When the (201) surface of tetragonal manganese aluminum boride in P4/mbm (B-terminated, with Mn beneath) is calculated with r2SCAN, the work function is 4.77 eV.
We ran r2SCAN+rVV10 on the (313̄) surface of monoclinic AsCrS₄ in C2/m (terminated by S (out of AsCrS4), with CrAsS3 (out of AsCrS4) and AsCrS4 beneath) and found that its computed surface bandgap Eg is 0.30 eV.
We ran r2SCAN with HSE06 band edges on interstitial As (Asᵢ) in monoclinic titanium pyroarsenate in C2/c (remark: further charges may be stable) and found that its E_ZPL (hole capture, initial charge +1) is 2.37 eV, its Franck–Condon shift for hole capture at charge +1 is 1.48 eV, its ⟨ħω⟩ (h⁺ capture, initial q = +1) is 45 meV, its HR factor S, lower limit (h⁺ capture, charge state +1) is 33.1, its classical NMP hole-capture barrier (initial charge state +1) is 0.13 eV and its luminescence peak if a centre of charge +1 captures a hole radiatively is 0.89 eV.
We ran HSE06 on the (102) surface of triclinic BiGd₃O₇ in P1̄ (terminated by 3 O, with 3 O and O beneath, from the bulk band edges) and found that its CBM depth below vacuum is 4.36 eV.
When an Ag-site vacancy (V_{Ag}) in delafossite silver aluminate in R3̄m (μi fixed by the host's decomposition phases) is calculated with r2SCAN with HSE06 band edges, the defect formation energy with EF halfway between the VBM and CBM is 0.83 eV.
When Cr on Zr's site in Cs2Ac2ZrSe6 in C2/m is calculated with HSE06, the (1+/1-) defect level above the top of the valence band is 0.74 eV, the (1+/1-) defect level below the bottom of the conduction band is 1.94 eV, the (1-/2-) defect level above the top of the valence band is 2.28 eV and the (1-/2-) defect level below the bottom of the conduction band is 0.41 eV.
We ran r2SCAN on the (0001) surface of trigonal Al₅Mo in P321 (terminated by 3 Al, with MoAl₂, 3 Al, MoAl₂, 3 Al, MoAl₂, 3 Al, MoAl₂, 3 Al, MoAl₂, 3 Al and Al beneath) and found that its work function is 4.27 eV.
We ran HSE06 on the (111) surface of half-Heusler NiSbTb (Tb-terminated, with Ni beneath, from the bulk band edges) (remark: 4f levels left out) and found that its ionization energy is 3.17 eV.
We ran r2SCAN with HSE06 band edges on interstitial O (Oᵢ) in monoclinic tantalum pentoxide in Cm (remark: further charges may be stable) and found that its number of unpaired spins in charge state +3 is 1, its number of unpaired spins in charge state +2 is 2 and its number of unpaired spins in charge state -2 is 0.00.
We ran r2SCAN on the (011̄2) surface of rhombohedral BaCa₂Mg₉ in R3̄m (terminated by 3 Mg, with Ca beneath) and found that its surface energy γ is 0.72 J/m^2.
When a Ta atom occupying a Li lattice site (Ta_{Li}) in ferroelectric lithium niobate in R3c is calculated with r2SCAN with HSE06 band edges (remark: further charges may be stable), the number of unpaired spins in charge state +4 is 0.00 and the number of unpaired spins in charge state +3 is 1.
We ran r2SCAN on the (112) surface of kesterite Ag₂GeS₄Zn in I4̄ (S-terminated, with 2 S beneath, from the bulk band edges) and found that its CBM depth below vacuum is 4.96 eV.